Simulation summary

compound; space group; system; theory; remark; highest zone-center phonon frequency [cm-1]
ordered Si0.5Ge0.125Sn0.375; Cmm2, orthorhombic; +4.5% (001) biaxial strain; r²SCAN; without LO-TO splitting; 385
La2Zr2O5Te2; I4/mmm, tetragonal; -; MACE-MPA-0+D3(BJ) (machine-learned potential); "doubtful: it relaxed to a cell whose proportions differ from the given one's by over 8%; without LO-TO splitting"; 780
AlSiS3; P-31m, trigonal; constrained to the InSiS3 lattice; PET-OMat-S+D3(BJ) (machine-learned potential); without LO-TO splitting; 604
Ba2AgAuSb2; Pc, monoclinic; uniaxial [100] strain of +0.5%; r²SCAN; without LO-TO splitting; 157